DFT results

crystal; space group; case; functional; remark; result
the gas-phase reaction AlH2Cl → AlHCl + H; -; -; a collision-limit estimate on ωB97M(2)//PBE0-D3(BJ) with Lindemann falloff; not checked against measurements; log10 of an upper bound on the rate constant in s⁻¹ (300 °C, in 100 Pa of N2) -19.8
C40 tantalum disilicide; -; -; r2SCAN + spin-orbit coupling + Boltzmann transport; the same calculation in r2SCAN missed its lab check; "phonon-limited resistivity at 295 K (along a) 39.4 μΩ cm; phonon-limited resistivity at 295 K (along c) 21.7 μΩ cm; phonon-limited resistivity at 295 K (averaged over directions) 31.0 μΩ cm"
the reaction CH3C(C)CHCC* → CH3C(C)CHC* + C* on Ru(0001); -; -; rev-vdW-DF2; this method missed its lab check; activation barrier from the adsorbed reactant 1.14 eV
HZO; Pc, no. 7; F_O, polar orthorhombic phase, Hf and Zr in alternate (001) planes, charge 0, spin 1/2, on the O site with 1 Hf and 2 Zr at a mean 2.11 Å, about C1 symmetry, nucleus: Hf with 7 O at 2.05 to 2.25 Å, 3.25 Å from the atom with the most spin; DD-PBE0 on HSE06 geometries; "hardly checked against measurements for such a metal; the isotropic part lacks core polarization"; "isotropic ¹⁷⁷Hf hyperfine coupling a -7.57 MHz; axial ¹⁷⁷Hf hyperfine coupling b (A∥ = a + 2b) 2.66 MHz"
gas-phase reaction GaCl2(NHtBu) → GaCl2(NH2) + Me2C=CH2; -; -; PBE0-D3(BJ); -; "magnitude of the transition state's imaginary frequency 1498 cm-1; C-H distance in the transition state (breaking bond) 1.248 Å; N-C distance in the transition state (breaking bond) 2.297 Å; N-H distance in the transition state (forming bond) 1.527 Å"
tetragonal (P42/nmc) HfO2 co-doped with 6.25 at.% Al and 6.25 at.% Nb (cation basis); -; epitaxial constraint: polar phase (001), biaxial strain -2%, orientation of lowest energy for this phase, 1 SQS, Hf28Al2Nb2O64; r2SCAN+rVV10; "not checked against measurements; the tetragonal cell is distorted, and is tetragonal only on average"; "shortest edge of the pseudocubic cell 4.879 Å; middle edge of the pseudocubic cell 5.130 Å; longest edge of the pseudocubic cell 5.260 Å"
gas-phase dissociative electron attachment e⁻ + InMe(NiPr2) → InMe⁻ + NiPr2; -; -; r2SCAN-D4//ωB97X-D3(BJ); not checked against measurements; thermochemical threshold energy at 0 K 0.73 eV
single Sr atom on a freestanding h-BN sheet, one layer thick, with one B atom removed; -; in its adsorbed configuration; r2SCAN+rVV10; this method missed its lab check; distance from the sheet's mid-plane 1.96 Å
gaseous PdO(OH)⁺; -; cation of: hydroxooxopalladium; ωB97M-V//ωB97X-D3(BJ); spin-contaminated; ground-state spin multiplicity 3
Si-Ge bond oxidation by H2O2 + F⁻ (aqueous, SiGe cluster model SiH2(GeH3)-GeH3); -; extra explicit H2O: 3, etchant: 1 M and preassociated, oxidation: multistep; ωB97M-V/C-PCM//B3LYP-D4; this method missed its lab check; "Gibbs energy of the reactant complex relative to the separated reactants (25 °C) 37.5 kJ/mol; Gibbs energy of the first transition state relative to the separated reactants (Si-O forms and H transfer, 25 °C) 65.3 kJ/mol; Gibbs energy of the intermediate relative to the separated reactants (adduct, 25 °C) 61.8 kJ/mol; Gibbs energy of the second transition state relative to the separated reactants (Ge-O forms, Si-Ge breaks, O-O breaks and H transfer, 25 °C) 96.7 kJ/mol; Gibbs energy of the product complex relative to the separated reactants (25 °C) -386.6 kJ/mol"
H-terminated Si0.5Ge0.5(100)-(2×1) (one H per dimer atom); -; reaction Si-H* + BuSH → Si-SBu* + H2 (BuSH = butanethiol), 1.22 nm² supercell, gas pressure 10 Pa; transition-state theory on r2SCAN+rVV10; "not checked against measurements; one random arrangement of the alloy"; "log10 of the prefactor of desorption of the gaseous product in s⁻¹ (250 °C) 12.0; log10 of the rate constant of desorption of the gaseous product in s⁻¹ (250 °C) 12.4"
polar Pca2₁ HfO2 with cation-site fractions of 12.5% In and 12.5% Ta; -; unstressed, one Hf24In4Ta4O64 SQS, uniform polarization inversion, polar → tetragonal → reversed polar; r²SCAN; "not checked against measurements; the tetragonal structure is no minimum here, so the path may pass by others"; "switching barrier 72.4 meV per formula unit; energy of the reversed state relative to the start, with the dopants left in place 0.0 meV per formula unit; spontaneous polarization (half the charge switched along c) 50.6 μC/cm²"
germanium; Fd-3m, no. 227; carbon replacing germanium at the Shockley partial of 30° character, Burgers vector 1/6⟨112⟩, line along ⟨110⟩, glide plane (111), core structure: glide set, with its core atoms paired along the line, one defect per 16.1 Å of line; HSE06 on r2SCAN geometries; "the same calculation in r2SCAN missed its lab check in Si; an electronic state is unsure"; binding energy to the dislocation (positive if they attract, charge 0) 0.60 eV
MoO2Cl2(ads) → MoOCl2(ads) + O(ads) on Mo(110) at a Zn precoverage of 14.3 nm⁻²; -; A = 1.12 nm²; harmonic transition-state theory on rev-vdW-DF2; "this method missed its lab check on clean surfaces' barriers; may be too fast, as any rise to the separated fragments isn't counted"; "log10 of the forward rate constant in s⁻¹ (200 °C) -1.6; log10 of the forward rate constant in s⁻¹ (300 °C) 0.9; log10 of the forward rate constant in s⁻¹ (400 °C) 2.6; log10 of the reaction probability per collision from the gas (300 °C) -5.4"
the gas-phase reaction MoO2Cl2(CO) → MoO2Cl2 + CO; -; -; ωB97M(2)//PBE0-D3(BJ); "this method missed its lab check; a ligand is only loosely held"; bond dissociation enthalpy at 298 K 6.7 kJ/mol
zinc-blende gallium(III) phosphide; F-43m, no. 216; Ga_i, charge +2, spin 1/2, about Td symmetry, nucleus: Ga with 4 P at 2.41 Å and 6 Ga at 2.87 Å, part of the defect and with the most spin; PBEsol on HSE06 geometries; -; net spin on the atom (in its Voronoi cell) 0.196 electrons